First-principles data

scalar-relativistic PBE0 predicts that a free pair of neutral potassium and rhenium atoms (lowest-lying state found, central collision (b = 0), energy in the centre-of-mass frame) (remark: not checked against measurements) has a distance of closest approach at 300 eV of 0.843 Å, a distance of closest approach at 1000 eV of 0.609 Å and a distance of closest approach at 3000 eV of 0.4317 Å.

PBEsol gives Mn at the Σ11 (113)[1-10] symmetric tilt grain boundary in fcc Rh (substituting for Rh, 1.19 solute atoms per nm²) a Mn impurity moment of 2.98 Bohr magnetons.

PBEsol predicts that molybdenum monophosphide [P-6m2] (WC prototype, [10-10] tensile loading, all other stresses zero) (remark: not checked against measurements) has an ε_eng at peak tensile stress of 18.4 %.

transition-state theory on optB88-vdW//r2SCAN+rVV10 (no better than guessing on published processes) gives the initial uptake of tetrakis(tert-butoxo)hafnium after the inhibitor (dimethylamino)trimethylsilane (100 Pa; a layer with a one-molecule gap in each cell wherever it stays) on clean ruthenium (0001) versus OH-terminated amorphous HfO2 (6.7 OH/nm²) (precursor pressure of 10 Pa) (remark: r2SCAN+rVV10 missed its lab check on sticking probabilities; first steps on ideal surfaces, not a film's selectivity; one patch of a glass that a learned potential made; this approach missed its lab check on selectivity; uptake on HfO2 is rough; uptake on Ru(0001) may be too high) a log10 of the ratio of the uptake rate on Ru(0001) to that on HfO2 at 250 °C of 9.0.